Calculated properties

formula; space group; case; method; remark; result
PbCdTe2; R-3m; Al substituting for Cd, 25% Al; DFT-PBEsol; -; N(E) within ~0.4 eV of E_F 0.209 states/eV per atom
Pb2CGe; P-4m2, No. 115; -; rSCAN; -; N(E) within ~0.4 eV of E_F 0.324 states/eV per atom
ordered Hf0.5Ti0.5C; R-3m, No. 166; substitutional N impurity at the C site, 1 in 14; DFT-PBE; -; N(E) within ~0.4 eV of E_F 0.165 states/eV per atom
Ga3AlAsN3; Pm; -; DFT-PBEsol; -; "N(E) within ~0.4 eV of E_F 0.060 states/eV per atom; Ga3AlN4–Ga3AlAs4 mixing energy (Pm endmembers as reference) 265.7 meV atom⁻¹"
C14 YOs2; P63/mmc, No. 194; substitutional Hf impurity at the Y site, 25% Hf; DFT-PBEsol; -; N(E) within ~0.4 eV of E_F 0.924 states/eV per atom
Pd5InAs; P4/mmm; neutral In-on-As antisite, 28-atom cell; DFT-PBE; -; N(E) within ~0.4 eV of E_F 0.261 states/eV per atom
Si7C3; Cm, No. 8; -; PBE+D3; -; N(E) within ~0.4 eV of E_F 0.199 states/eV per atom
NbSnS2; P63/mmc, No. 194; substitutional Se impurity at the S site, 1 in 16; DFT-PBEsol; doubtful; N(E) within ~0.4 eV of E_F 0.324 states/eV per atom
Sr3Cd2InAl6Sb3; P31m, No. 157; -; PBE+rVV10L; -; N(E) within ~0.4 eV of E_F 0.326 states/eV per atom
Pt4Bi3Sb5; R3, No. 146; -; SCAN; -; N(E) within ~0.4 eV of E_F 0.206 states/eV per atom
Ti3Nb3Al2C4; P3m1, No. 156; -; DFT-r2SCAN; -; N(E) within ~0.4 eV of E_F 0.312 states/eV per atom
ordered Hf0.25Zr0.25Ti0.5Si2; Cm, No. 8; -; DFT-r2SCAN; -; N(E) within ~0.4 eV of E_F 0.258 states/eV per atom
SrAl4; I4/mmm, No. 139; -; revPBE; -; N(E) within ~0.4 eV of E_F 0.285 states/eV per atom
GaTi; R-3m, No. 166; -; DFT-PBE; -; N(E) within ~0.4 eV of E_F 1.182 states/eV per atom
V3Si; P42/mmc; Ta substituting for V (next to 4 Si and 10 V), under +1.5% of biaxial strain in the (001) plane, 16.7% Ta; DFT (LDA); doubtful; N(E) within ~0.4 eV of E_F 1.096 states/eV per atom
SrScIr4; F-43m, No. 216; -; DFT-PBE; -; N(E) within ~0.4 eV of E_F 0.757 states/eV per atom
GeCSi6; Cm; -; GFN1-xTB (tight binding); -; N(E) within ~0.4 eV of E_F 0.106 states/eV per atom
Fe2CoNiB4; Pm; Al substituting for B (next to 2 B, 2 Co, 3 Fe and 2 Ni), 12.5% Al; DFT (LDA); -; "N(E) within ~0.4 eV of E_F 0.570 states/eV per atom; degree of spin polarisation around E_F -26.44 %; total spin magnetic moment of the cell 1.633 μB; largest on-site spin moment 0.610 μB"
NbWSe2Te2; P3m1, No. 156; -; rev-vdW-DF2; doubtful: the average over energy may be far from the value at the Fermi level itself, and can even change the other way; N(E) within ~0.4 eV of E_F 0.456 states/eV per atom
C11b WSi2; -; neutral Si on the W site, 27-atom cell; DFT-PBE; -; N(E) within ~0.4 eV of E_F 0.221 states/eV per atom
TiNbH4; R-3m, No. 166; neutral Ti-site vacancy, 24-atom cell; DFT-r2SCAN; -; N(E) within ~0.4 eV of E_F 0.281 states/eV per atom
NiPdSi; Amm2; -; DFT-r2SCAN; -; N(E) within ~0.4 eV of E_F 0.251 states/eV per atom
HfZrCO; R3m, No. 160; neutral Zr on the Hf site, 28-atom cell; r²SCAN+SOC; -; N(E) within ~0.4 eV of E_F 0.277 states/eV per atom
ordered W0.5Mo0.5OS; P-6m2, No. 187; -; optB86b-vdW+U; -; N(E) within ~0.4 eV of E_F 0.158 states/eV per atom